Computed values

CaLa2Cu2Al7 [C2/m], neutral Ca-on-La antisite, 36-atom cell | AM05 | density of states N(E) averaged over approximately E_F ± 0.4 eV: 0.426 states/eV per atom
SrPtAl6 [P4/mmm, #123], Ag at the Pt position, 1 in 4 | r2SCAN | density of states N(E) averaged over approximately E_F ± 0.4 eV: 0.265 states/eV per atom
Ca3RhZn3 [P-1, #2], Ga at the Zn position (3-fold site), 1 in 12 | TASK | density of states N(E) averaged over approximately E_F ± 0.4 eV: 0.511 states/eV per atom
Lu3ScCS3 [Amm2, #38] | r2SCAN | density of states N(E) averaged over approximately E_F ± 0.4 eV: 0.268 states/eV per atom | ΔE_mix vs. Cmmm Sc4CS3 and Cmmm Lu4CS3: 11.30 meV atom⁻¹